Computed values

MnP-type nickel monosilicide by SevenNet-l3i5 (machine-learned potential) => total-energy difference E − E_P213 -80.31 meV per atom
cobalt monosilicide (space group P6₃/mmc), started as NiAs type by SevenNet-l3i5 (machine-learned potential) => total-energy difference E − E_P213 298.4 meV per atom
FeSi (space group Fm-3m) by r2SCAN meta-GGA (remark: not the ground state; doubtful) => total-energy difference E − E_P213 729.4 meV per atom
alpha-cristobalite SiO2 (space group P41212) by BKS (force field) => total-energy difference E − E_P213 -8.22 meV per atom